DFT results

crystal & symmetry & case & functional & result & experiment \\
\hline
WRbCl6 & R-3m & (11-20) surface plane, film thickness 9.5 Å & DFT-r2SCAN & E_surf 0.06 J/m² & - \\
CuPdNi2Mn2 & I4/mmm & - & MACE-MPA-0 (machine-learned potential) & volume per atom 13.1 Å³ per atom & - \\
TaLaSi3 & P63/mmc & - & PET-OMAD-S (machine-learned potential) & wavenumber of the lowest-lying optical phonon at the Brillouin zone centre (negative if imaginary) 83.14 cm⁻¹ & - \\
rubidium chloride & R3m & substitutional sulfur on the chlorine site (S_Cl) (site 2 of 2), 7.14% S substitution & DFT-HSE06 & computed max. energy gap near E_F 2.711 eV; computed energy gap between occupied and unoccupied states 2.110 eV; total spin magnetic moment of the cell 1 Bohr magnetons & undoped RbCl (NaCl structure, Fm-3m): band gap 8.35 eV \\